DFT results

Sc$_{2}$Fe$_{2}$Ir$_{4}$B (space group P4/mmm)
functional: DFT (r2SCAN)
calculated density: 12.60 g/cc
energy relative to competing phases: 208 meV per atom
energy of cohesion: 6.32 eV atom⁻¹
electronic DOS g(E$_{F}$): 0.44 per eV per atom

Y$_{2}$WO$_{6}$ (space group I-42m)
functional: DFT-PBE
calculated density: 5.80 g/cc
energy of cohesion: 6.93 eV atom⁻¹
experiment: Y2WO6 (P21/m): density 6630 kg/m³

LuAl$_{3}$Se$_{6}$ (space group P-31m)
functional: r2SCAN+rVV10
calculated density: 4.78 g/cc
energy relative to competing phases: 33 meV per atom
energy of cohesion: 4.44 eV atom⁻¹

LiMgAs (space group R-3m)
functional: r2SCAN+rVV10
calculated density: 3.00 g/cc
energy relative to competing phases: 11 meV per atom
energy of cohesion: 3.04 eV atom⁻¹